sinoite (disilicon dinitride oxide), pair made of a B substitutional on Si and an O antisite on the N site, charge -1, spin 1/2, about C1 symmetry, nucleus: B with 1 O at 1.44 Å, 2 N at 1.54 Å and 1 Si at 2.27 Å, part of the defect and with the most spin / HSE06 hybrid DFT (remark: this charge is never the stable one; in a test radical the isotropic part was over 25% off the all-electron value) / smallest-magnitude principal value of the ¹¹B hyperfine tensor 93.0 MHz / boron-11 HFC principal value (second largest in magnitude) 94.6 MHz / ¹¹B hyperfine tensor eigenvalue of largest magnitude 194 MHz / core-polarization correction to the ¹¹B Fermi-contact hyperfine coupling -44.2 MHz
individual Bi atom on the (110) surface of Cu / RPBE (remark: the same calculation in r2SCAN+rVV10 missed its lab check on metal adatoms) / Ead, free-atom reference (negative for exothermic adsorption) -3.028 eV
amorphous In-Ga oxide (In:Ga = 1:1), O atom (bonded to 3 In and 1 Ga; 3.42 Å from the defect) at interstitial H (charge -1; as a hydroxyl; nearest metals Ga at 2.3 Å, Ga at 2.6 Å, In at 2.6 Å, In at 2.9 Å and Ga at 3.1 Å) / LAK on r²SCAN geometries (remark: such values missed their lab check; a learned potential made the glass; metals trap two of the electrons, and in HSE06 such forms are almost never as stable as charge +1; includes a lasting rearrangement of the glass) / ¹⁷O NMR quadrupolar coupling parameter C_Q 1.56 MHz
bare In0.5Ga0.5As(110), etch step *GaBr2 + HBr(g) → *GaBr2-Br + H (on 1 As), where Br is shared with In (HBr splitting its H-Br bond; once the site has reacted with 2 HBr), 1.46 nm² cell / r²SCAN+rVV10 (remark: not checked against measurements; the alloy is an ordered stand-in) / ΔE_ads prior to reaction (< 0 when bound) -0.46 eV / relative energy of the product (separated reactants = 0) -0.88 eV
an adlayer of CO on Al-terminated NiAl(100), 1.0 nm² cell / r²SCAN+rVV10//rev-vdW-DF2 (remark: not checked against measurements; lies above a mixture of thinner and denser layers in rev-vdW-DF2) / E_ads per adsorbate at 6.0 nm⁻² (average, negative = bound) -1.50 eV / E_ads per adsorbate at 8.0 nm⁻² (average, negative = bound) -1.27 eV
Ga2O3 with an amorphous structure, O atom (neighbours Ga at 1.85 Å (which has 4 O), Ga at 1.88 Å (4 O), Ga at 1.98 Å (4 O); 5.57 Å from the defect) at an O vacancy (charge +1; the missing O was bonded to 3 Ga; nearest metals Ga at 1.9 Å, Ga at 2.2 Å, Ga at 3.1 Å, Ga at 3.1 Å and Ga at 3.2 Å) / LAK on r²SCAN geometries (remark: a learned potential made the glass; this form is never the stable one in HSE06) / site-projected s spin magnetisation (PAW sphere) 0.016 electrons / α minus β p-electron population in the atom's PAW sphere 0.073 electrons
InCp + HCl → InCl + CpH (gas phase) / PW6B95-D3(BJ)//ωB97X-D3(BJ) (remark: the same calculation in ωB97M-V missed its lab check on activation energies) / ΔH‡(298 K) relative to separated reactants on the singlet surface 36.9 kJ mol⁻¹
amorphous indium-gallium oxide (1:5 In:Ga), O atom (bonded to 1 In and 2 Ga; 2.60 Å from the defect) at an O vacancy (charge 0; the missing O was bonded to 3 Ga; nearest metals Ga at 1.5 Å, Ga at 1.5 Å, Ga at 3.4 Å, Ga at 3.7 Å and Ga at 3.7 Å) / LAK on r²SCAN geometries (remark: such values missed their lab check; a learned potential made the glass; includes a lasting rearrangement of the glass) / ¹⁷O NMR quadrupolar coupling parameter C_Q 4.80 MHz